r2SCAN+D4 predicts that Ruddlesden-Popper Rb3Cd2Cl7 has a computed band gap of 3.2 eV. HISS predicts that the (100) surface of CoPS (space group P21/c) (10.7 Å film) has an ionization energy of 5.8 eV. HISS predicts that the Rh(i)^0 defect in SrRhGe2Si (space group I4mm, no. 107) (25-atom cell) has a density of states within about 0.4 eV of the Fermi level of 0.319 states/eV per atom. PBEsol gives the In(Zn) defect (5-fold site) in intermetallic SrRh2Zn2 (space group Fmmm, no. 69) (1 in 12) a substitution energy of -0.4 eV.